r2SCAN meta-GGA gives Hf0.5Zr0.5O2:Ge (Pca2₁, Ge on 6.25% of cation sites) ((111) thin film under +1% biaxial strain, one quasirandom Hf15Zr15Ge2O64 supercell) (remark: not checked against measurements) an a of 5.333 Å, a unit-cell dimension along the b axis of 5.040 Å and a c-axis lattice parameter of 5.074 Å. HSE06 ΔSCF on r2SCAN geometries gives an In atom (with a share of the trapped electrons; neighbours O at 2.01, 2.10 and 2.22 Å; nearest metal Ga at 2.49 Å; 2.19 Å from the defect) at an O vacancy (charge 0; the missing O was bonded to 1 In and 2 Ga; nearest metals Ga at 1.6 Å, Ga at 1.8 Å, In at 2.2 Å, Ga at 3.2 Å and Ga at 3.5 Å) in amorphous indium gallium oxide with an atomic In:Ga ratio of 1:2 (remark: not checked against measurements; a learned potential made the glass) a ΔBE(In 3d) relative to the In mean in the defect-free film of -0.28 eV. PBE0-D3(BJ)//ωB97X-D3(BJ) predicts that the gas-phase electron-impact dissociative ionization MoOBr3 + e⁻ → Br⁺ + MoOBr2 + 2e⁻ (remark: not checked against measurements) has a reaction threshold energy from thermochemistry at 0 K of 14.53 eV. HSE06+rVV10 on r2SCAN+rVV10 geometries gives K adatom on free-standing 1H-WSe2 monolayer with a WSe_6 vacancy, one W removed with all six nearest Se (adatom binding site, substrate supercell of 74 atoms) a HOMO energy referenced to vacuum at the atom-bearing face of -5.18 eV and an absolute LUMO level on the vacuum scale, atom side of -4.54 eV. HSE06 on r2SCAN geometries gives a Zn atom (bonded to 4 O; 2.74 Å from the defect) at interstitial H (charge +1; as a hydroxyl; nearest metals Zn at 2.4 Å, Zn at 2.4 Å, Zn at 2.6 Å, Zn at 2.7 Å and Zn at 2.7 Å) in amorphous indium zinc oxide with an atomic In:Zn ratio of 1:5 (remark: such values missed their lab check; a learned potential made the glass) a ⁶⁷Zn C_Q of 28.5 MHz. rev-vdW-DF2 gives the reaction Ru(cyclo[C(CH2CH3)CCHCHCH])(dmpd)* → Ru(dmpd)* + cyclo[C(CH2CH3)CCHCHCH]* on Ru(10-15) (dmpd: 2,4-dimethylpentadienyl) (remark: this method missed its lab check) a forward barrier E_a,fwd, referenced to the adsorbed reactant of 0.91 eV. RPBE//r2SCAN+rVV10 predicts that the reaction Al* + PMe3(g) → Al(PMe3)* at the added Al atom (originally bonded to 5 F) on defective α-AlF3(01-12) surface with one AlF3 added as an ad-unit (1.92 nm^2 surface supercell) (remark: not checked against measurements; a state may be metastable) has a ΔE_uptake of the ligand of -0.30 eV. RPBE//r2SCAN+rVV10 predicts that the reaction O-H* + SiMe3(NMe2) → O-SiMe3* + HNMe2 (first ligand exchange) on hydroxylated α-Al2O3 substrate, (0001) face, bridging OH site density 15.3 nm⁻² (periodic surface cell, 1.37 nm²) (remark: r2SCAN+rVV10 missed its lab check on barriers; a higher saddle may lie on the way; a lower path may exist; no saddle was found; the by-product is still bonded) has a barrier height referenced to the adsorbed state of 2.74 eV. DFT (PBEsol) predicts that wurtzite-type Al0.67Sc0.33N substituted with calcium on 6.25% of the cation sites and compensating nitrogen vacancies on 2.08% of the nitrogen sites (0 GPa, Al29Sc16Ca3N47 quasirandom supercell, single configuration) (remark: the same calculation in r2SCAN+rVV10 missed its lab check) has a high-frequency relative permittivity ε_∞ perpendicular to c of 5.56 and an electronic contribution-only relative permittivity ε_∞,33, 3 ∥ c of 5.84. ωB97M-V//ωB97X-D3(BJ) gives gaseous Zr(iPr)(OMe)3 (name: isopropyltrimethoxozirconium) (remark: not checked against measurements; the ion is at best metastable) an adiabatic electron affinity EA_ad of -0.44 eV and a vertical detachment energy (VDE) of the anion of 0.65 eV. TASK predicts that interstitial C near the interface of SiO2 on the polar faces of 4H-SiC (0.5 Å into the 4H-SiC from interface 1, the Si face, (0001), of 4H-SiC against SiO2, bonded to 2 C + 1 Si at charge +2, bonded to 1 C + 3 Si at charge -2) (remark: one site in one model; the same calculation in HSE06 missed its lab check) has an effective Hubbard correlation energy U of the defect at charge +1 of 0.17 eV. r2SCAN meta-GGA gives a substitutional chlorine impurity (Cl_O) in amorphous InGaZnO4 (O site originally coordinated by Ga (1.82 Å) and two In (2.10, 2.11 Å), E_F at the CBM, referenced to ½Cl2 and ½O2) (remark: a learned potential made the glass; not checked against measurements; one site in one model) a defect formation energy, q = +1 of 0.89 eV and a defect formation energy, q = -1 of 2.81 eV.